Computed values

SnTe₃ in P4/mmm by MS-PBEl => energy of formation -0.09 eV per atom